{"compound": "ZrTi2Al4", "space_group": "I4/mmm", "method": "GGA-PBEsol", "density of electronic states g(E) within roughly 0.2 eV on either side of the Fermi level [states/eV per atom]": 0.764, "Voigt–Reuss–Hill shear modulus [GPa]": 76.18, "E_VRH [GPa]": 187.7, "elastic tensor component C11 [GPa]": 199.2, "elastic tensor component C12 [GPa]": 106.1, "elastic tensor component C13 [GPa]": 61.90}
{"compound": "CaGa3Al", "space_group": "I4mm", "method": "AM05", "density of electronic states g(E) within roughly 0.2 eV on either side of the Fermi level [states/eV per atom]": 0.190}
{"compound": "hexagonal TiAlGe", "space_group": "P-62m, hexagonal", "system": "on the lattice of ScAlGe", "method": "r²SCAN", "density of electronic states g(E) within roughly 0.2 eV on either side of the Fermi level [states/eV per atom]": 0.511, "near-EF spin polarization [%]": 8.01, "maximum site-projected spin moment [μ_B]": 0.593}
{"compound": "Ge3Si3C2", "space_group": "Pmm2", "system": "at 3 GPa", "method": "N12", "density of electronic states g(E) within roughly 0.2 eV on either side of the Fermi level [states/eV per atom]": 0.063}
{"compound": "monoclinic TiZr2S2Se4", "space_group": "C2/m, monoclinic", "system": "+2.25% biaxial strain in the (010) plane", "method": "GFN1-xTB (tight binding)", "remark": "doubtful: it relaxed to a cell whose proportions differ from the given one's by over 8%", "density of electronic states g(E) within roughly 0.2 eV on either side of the Fermi level [states/eV per atom]": 1.090, "half-trace of the in-plane stress tensor (compression negative) [GPa]": 1.674}
{"compound": "monoclinic Pd3PtSn4", "space_group": "Pm, monoclinic", "method": "DFT-LDA", "density of electronic states g(E) within roughly 0.2 eV on either side of the Fermi level [states/eV per atom]": 0.263}
{"compound": "tetragonal ordered Al0.8Ga0.2", "space_group": "I4/m, tetragonal", "system": "on the lattice of Al4Si", "method": "LDA (VWN)", "density of electronic states g(E) within roughly 0.2 eV on either side of the Fermi level [states/eV per atom]": 0.369}
{"compound": "cubic Cs2NaZnF6", "space_group": "Fm-3m, cubic", "system": "at 16 GPa", "method": "AM05", "remark": "doubtful: the average over energy may be far from the value at the Fermi level itself, and can even change the other way", "density of electronic states g(E) within roughly 0.2 eV on either side of the Fermi level [states/eV per atom]": 1.078}
{"compound": "tetragonal BaCuTe2", "space_group": "I-4m2, tetragonal", "method": "LDA (VWN)", "density of electronic states g(E) within roughly 0.2 eV on either side of the Fermi level [states/eV per atom]": 0.555, "average Fermi velocity [10⁵ m/s]": 3.883}
{"compound": "orthorhombic SrCuO2", "system": "at 7.5 GPa", "method": "mTASK", "density of electronic states g(E) within roughly 0.2 eV on either side of the Fermi level [states/eV per atom]": 0.153}
{"compound": "WTaNbMo3", "space_group": "Cmm2", "method": "HSE", "density of electronic states g(E) within roughly 0.2 eV on either side of the Fermi level [states/eV per atom]": 0.413}
{"compound": "rhombohedral PdAu2Sn4", "space_group": "R-3m, rhombohedral", "system": "+2% uniaxial strain along [0001]", "method": "r2SCAN+SOC", "density of electronic states g(E) within roughly 0.2 eV on either side of the Fermi level [states/eV per atom]": 0.400, "strain energy [meV/atom]": 1.881, "tension-positive uniaxial stress [GPa]": 1.377}
{"compound": "V7Ge", "space_group": "Pm-3", "method": "r²SCAN", "density of electronic states g(E) within roughly 0.2 eV on either side of the Fermi level [states/eV per atom]": 0.873}
{"compound": "tetragonal ZrZn2Ga", "space_group": "P4/mmm, tetragonal", "method": "HSE", "density of electronic states g(E) within roughly 0.2 eV on either side of the Fermi level [states/eV per atom]": 0.255, "average Fermi velocity [10⁵ m/s]": 7.670}
{"compound": "WSn2SSe5", "space_group": "P3m1", "method": "DFT-LDA", "density of electronic states g(E) within roughly 0.2 eV on either side of the Fermi level [states/eV per atom]": 0.200}
{"compound": "Ni4InAl3", "space_group": "P4/mmm", "method": "HSE", "density of electronic states g(E) within roughly 0.2 eV on either side of the Fermi level [states/eV per atom]": 0.283}
{"compound": "rhombohedral Ce2Rh", "space_group": "R-3m, rhombohedral", "method": "AM05+SOC", "density of electronic states g(E) within roughly 0.2 eV on either side of the Fermi level [states/eV per atom]": 2.535, "average Fermi velocity [10⁵ m/s]": 1.423}
{"compound": "trigonal Ga2Al2AsSb3", "space_group": "P3m1, trigonal", "method": "vdW-DF3-opt2", "density of electronic states g(E) within roughly 0.2 eV on either side of the Fermi level [states/eV per atom]": 0.037}
{"compound": "hexagonal HfNbC2", "space_group": "P-6m2, hexagonal", "method": "r2SCAN+SOC", "density of electronic states g(E) within roughly 0.2 eV on either side of the Fermi level [states/eV per atom]": 0.262, "average Fermi velocity [10⁵ m/s]": 6.385}
{"compound": "tetragonal BaAuCuGe2", "space_group": "I-4m2, tetragonal", "method": "SCAN+rVV10", "density of electronic states g(E) within roughly 0.2 eV on either side of the Fermi level [states/eV per atom]": 0.359}
{"compound": "trigonal TaTi2SiC4", "space_group": "P3m1, trigonal", "system": "-1.6% uniaxial strain along [0001]", "method": "OFR2", "density of electronic states g(E) within roughly 0.2 eV on either side of the Fermi level [states/eV per atom]": 0.264, "strain energy [meV/atom]": 2.202, "tension-positive uniaxial stress [GPa]": -3.204}
{"compound": "TiW2C2", "space_group": "Immm", "method": "HSE", "density of electronic states g(E) within roughly 0.2 eV on either side of the Fermi level [states/eV per atom]": 0.326}
{"compound": "MgCuZnCdSe4", "space_group": "I-4", "system": "at 2 GPa", "method": "HSE", "density of electronic states g(E) within roughly 0.2 eV on either side of the Fermi level [states/eV per atom]": 0.537}
{"compound": "cubic VO2 (vanadium dioxide)", "space_group": "Fm-3m, cubic", "method": "GGA-PBEsol", "density of electronic states g(E) within roughly 0.2 eV on either side of the Fermi level [states/eV per atom]": 0.660, "average Fermi velocity [10⁵ m/s]": 1.471, "near-EF spin polarization [%]": 100, "maximum site-projected spin moment [μ_B]": 1.112}